According to SOGGA, Au substituting for Rh in Zr4RhCu3 [R-3m] (1 in 4) has a density of states within about 0.4 eV of the Fermi level of 0.934 states/eV per atom.
At the PBEsol level, a neutral Rb vacancy defect (6-fold site) in Rb4NiO4 [C2/m] (36-atom supercell) shows a density of states within about 0.4 eV of the Fermi level of 0.586 states/eV per atom, a spin polarisation near the Fermi level of -87.80 %, a net spin moment of the cell of 9 μB and a largest spin moment on one atom of 1.022 μB.
At the HISS level, Mn8Al7As [Fd-3m] (widely separated impurity pair) shows a density of states within about 0.4 eV of the Fermi level of 0.343 states/eV per atom, a spin polarisation near the Fermi level of -50.11 %, a net spin moment of the cell of 58.86 μB and a largest spin moment on one atom of 3.989 μB.
At the HSE06+D3(BJ) level, TiSnSe4 [P-1] (remark: doubtful: the cell's symmetry or starting geometry may have kept it from a lower structure) shows a density of states within about 0.4 eV of the Fermi level of 0.182 states/eV per atom.
According to r2SCAN, a Cs substitutional on K (12-fold site) in K8Na3Tl13 [R-3m] (substitution level 1/8) has a density of states within about 0.4 eV of the Fermi level of 0.433 states/eV per atom.
According to GAM, BaCu2Si [R-3m] has a density of states within about 0.4 eV of the Fermi level of 0.441 states/eV per atom.
At the rMS-RPBEl level, a neutral Ga-on-Al antisite defect (site 2 of 2) in ordered IrGa0.2Al0.8 [P4/mmm] (40-atom supercell) shows a density of states within about 0.4 eV of the Fermi level of 0.383 states/eV per atom.
According to r2SCAN, a neutral Pt vacancy defect (next to 5 Cu, 1 Ni and 6 Pt) in Pt3NiCu4 [Amm2] (32-atom supercell) has a density of states within about 0.4 eV of the Fermi level of 0.754 states/eV per atom, a spin polarisation near the Fermi level of -30.16 %, a net spin moment of the cell of 3.444 μB and a largest spin moment on one atom of 0.762 μB.